{"compound": "the gas-phase ligand exchange Mo(CH2CHCH2)Cp(CO)2 + TiCl4 → MoCpCl(CO)2 + Ti(CH2CHCH2)Cl3", "method": "PW6B95-D3(BJ)//ωB97X-D3(BJ)", "remark": "not checked against measurements", "H(TS) − ΣH(isolated starting reactants) at 298 K for step 1 of 2 on the singlet path [kJ mol⁻¹]": 113.8}
{"compound": "gas-phase ligand exchange Ti(CH3)2Cp2 + AlCl3 → Ti(CH3)2CpCl + AlCpCl2", "method": "ωB97M-V//ωB97X-D3(BJ)", "remark": "not checked against measurements; a lower saddle may exist", "H(TS) − ΣH(isolated starting reactants) at 298 K for step 2 of 2 on the singlet path [kJ mol⁻¹]": 18.5}
{"compound": "the gas-phase silylation Ir(acac)(cod) + SiH2Cl2 → Ir(SiHCl2)(cod) + Hacac", "system": "Hacac: acetylacetone (enol), acac: acetylacetonate, cod: 1,5-cyclooctadiene", "method": "PBE0-D3(BJ)//ωB97X-D3(BJ)", "remark": "not checked against measurements", "H(TS) − ΣH(isolated starting reactants) at 298 K for step 1 of 2 on the singlet path [kJ mol⁻¹]": -0.1}
{"compound": "gas-phase ligand exchange Mo(allyl)Cp(CO)2 + GeH₄ = MoHCp(CO)2 + GeH₃CH₂CHCH₂", "method": "ωB97M-V//ωB97X-D3(BJ)", "remark": "not checked against measurements", "H(TS) − ΣH(isolated starting reactants) at 298 K for step 1 of 2 on the singlet path [kJ mol⁻¹]": 150.8}
{"compound": "gas-phase reaction RuCp2 + Si(OCH3)(OSiH3)3 → Ru(CH3O)Cp + Si(OSiH3)3(cyclo[CHCHCHCHCH])", "system": "second reactant: a molecular model of a methoxy group; surface modeled: silica", "method": "ωB97M-V//ωB97X-D3(BJ)", "remark": "not checked against measurements; another of the model's groups binds in the highest saddle, which may lie too low; a lower saddle may exist", "H(TS) − ΣH(isolated starting reactants) at 298 K for step 2 of 2 on the singlet path [kJ mol⁻¹]": 292.3}
{"compound": "vapor-phase ligand metathesis of ReF₆ with AlH₃ giving ReHF₅ and AlH₂F", "method": "ωB97M-V//ωB97X-D3(BJ)", "remark": "not checked against measurements; strong spin-orbit coupling is left out", "ΔH≠ at T = 298 K, doublet spin surface, step 1 of 2, relative to separated reactants [kJ mol⁻¹]": -4.7}
{"compound": "gas-phase oxidative addition of H₂S to Rh(acac) giving RhH(acac)(SH)", "system": "acac: acetylacetonate", "method": "ωB97M-V//ωB97X-D3(BJ)", "remark": "this method missed its lab check on activation energies; a ground state's spin is unsure; part of the path wasn't followed, so the barrier may be higher", "TS enthalpy at 298 K relative to the separated reactants, triplet path [kJ mol⁻¹]": -58.9}
{"compound": "gas-phase oxidative addition Ru(chd)(CO)2 + PH3 → RuH(PH2)(chd)(CO)2", "system": "chd: 1,3-cyclohexadiene", "method": "PBE0-D3(BJ)//ωB97X-D3(BJ)", "remark": "the same calculation in ωB97M-V missed its lab check on activation energies", "H(TS) − ΣH(isolated starting reactants) at 298 K for step 2 of 2 on the singlet path [kJ mol⁻¹]": -58.4}
{"compound": "insertion channel of the gas-phase GeH₂ + MoO₂Cl₂ reaction leading to MoO₂(GeH₂Cl)Cl", "method": "r2SCAN-D4//ωB97X-D3(BJ)", "remark": "the same calculation in ωB97M-V missed its lab check on activation energies", "H(TS) − ΣH(isolated starting reactants) at 298 K for step 2 of 2 on the singlet path [kJ mol⁻¹]": -136.5}
{"compound": "gas-phase oxidative addition CuCp + SiH4 → CuH(SiH3)Cp", "method": "CCSD(T)//ωB97X-D3(BJ)", "remark": "the same calculation in ωB97M-V missed its lab check on activation energies; a large T1 diagnostic; part of the path wasn't followed, so the barrier may be higher; its basis overbinds saddles with such heavy atoms, so the barrier is probably too low", "TS enthalpy at 298 K relative to the separated reactants, triplet path [kJ mol⁻¹]": 209.2}
{"compound": "vapor-phase ligand metathesis of WOCl₄ with Ga(CH₃)₃ giving WO(CH₃)Cl₃ and Ga(CH₃)₂Cl", "method": "r2SCAN-D4//ωB97X-D3(BJ)", "remark": "not checked against measurements; one step's saddle wasn't found in DFT", "H(TS) − ΣH(isolated starting reactants) at 298 K for step 2 of 2 on the singlet path [kJ mol⁻¹]": 0.4}
{"compound": "protolytic elimination of HCl from MoO(NH₂)₂Cl₂ + NH₃ to form MoO(NH₂)₃Cl in the gas phase", "method": "PW6B95-D3(BJ)//ωB97X-D3(BJ)", "remark": "the same calculation in ωB97M-V missed its lab check on activation energies; a lower saddle may exist", "H(TS) − ΣH(isolated starting reactants) at 298 K for step 2 of 2 on the singlet path [kJ mol⁻¹]": 41.0}
{"compound": "gas-phase reaction Hf(CH3O)(MeCp)2(CH3) + cyclo[OSiH2OSiH2OSiH2] → Hf(OSiH2OSiH2OSiH2CH3)(CH3O)(MeCp)2", "system": "second reactant: a molecular model of a siloxane ring of three Si; surface modeled: silica", "method": "PW6B95-D3(BJ)//ωB97X-D3(BJ)", "remark": "not checked against measurements; part of the path wasn't followed, so the barrier may be higher", "Δ‡H at 298 K referenced to the separated reactants (singlet reaction path) [kJ mol⁻¹]": 67.7}
{"compound": "gas-phase reaction Hf(CH3O)(MeCp)2(CH3) + HOSiH2OSiH2OH → Hf(OSiH2OSiH2OH)(CH3O)(MeCp)(CH3) + MeCpH", "system": "path: direct proton transfer from the second OH; second reactant: a molecular model of a pair of neighbouring silanols; surface modeled: silica; MeCpH: 1-methylcyclopentadiene", "method": "PW6B95-D3(BJ)//ωB97X-D3(BJ)", "remark": "not checked against measurements; part of the path wasn't followed, so the barrier may be higher", "H(TS) − ΣH(isolated starting reactants) at 298 K for step 1 of 2 on the singlet path [kJ mol⁻¹]": 30.4}
{"compound": "gas-phase addition reaction between MoO₂(acac)2 and HCHO that gives Mo(HCOO)(acac)2(OH)", "system": "acac: acetylacetonate", "method": "PBE0-D3(BJ)//ωB97X-D3(BJ)", "remark": "not checked against measurements", "H(TS) − H(separated reactants) at 298 K for triplet step 2 of 2 [kJ mol⁻¹]": 139.0}
{"compound": "the gas-phase ligand exchange ReF6 + AlCl3 → ReClF5 + AlCl2F", "method": "r2SCAN-D4//ωB97X-D3(BJ)", "remark": "not checked against measurements; strong spin-orbit coupling is left out", "ΔH≠ at T = 298 K, doublet spin surface, step 1 of 2, relative to separated reactants [kJ mol⁻¹]": -9.5}
{"compound": "the gas-phase ligand exchange NbCp(CO)4 + Al(CH3)3 → Nb(CH3)(CO)4 + Al(CH3)2Cp", "method": "ωB97M-V//ωB97X-D3(BJ)", "remark": "not checked against measurements; the saddle lies below the separated products; part of the path wasn't followed, so the barrier may be higher", "Δ‡H at 298 K referenced to the separated reactants (singlet reaction path) [kJ mol⁻¹]": 161.5}
{"compound": "gas-phase reaction CoCp2 + Si(NH2)4 → Co(NH2)Cp + Si(NH2)3(cyclo[CHCHCHCHCH])", "system": "second reactant: a molecular model of an amino group; surface modeled: silicon nitride", "method": "PW6B95-D3(BJ)//ωB97X-D3(BJ)", "remark": "not checked against measurements; DFT didn't confirm the whole path; the saddle lies below the separated products; another of the model's groups binds in the highest saddle, which may lie too low; part of the path wasn't followed, so the barrier may be higher", "transition-state enthalpy at 298 K (relative to the separated reactants, doublet path) [kJ/mol]": 124.1}
{"compound": "oxidative addition Ru(CH₂CHCHCH₂)(CO)₂(g) + CH₄(g) → RuH(CH₂CHCHCH₂)(CH₃)(CO)₂(g)", "method": "r2SCAN-D4//ωB97X-D3(BJ)", "remark": "the same calculation in ωB97M-V missed its lab check on activation energies", "H(TS) − ΣH(isolated starting reactants) at 298 K for step 2 of 2 on the singlet path [kJ mol⁻¹]": 57.1}
{"compound": "the gas-phase protolysis PtF6 + CH3CH2OH → Pt(CH3CH2O)F5 + HF", "method": "PBE0-D3(BJ)//ωB97X-D3(BJ)", "remark": "the same calculation in ωB97M-V missed its lab check on activation energies; strong spin-orbit coupling is left out", "H(TS) − H(separated reactants) at 298 K for triplet step 2 of 2 [kJ mol⁻¹]": -32.0}
{"compound": "the gas-phase ligand exchange RhCl(CO)2 + SiF4 → RhF(CO)2 + SiClF3", "method": "ωB97M-V//ωB97X-D3(BJ)", "remark": "not checked against measurements", "H(TS) − ΣH(isolated starting reactants) at 298 K for step 1 of 2 on the singlet path [kJ mol⁻¹]": -12.1}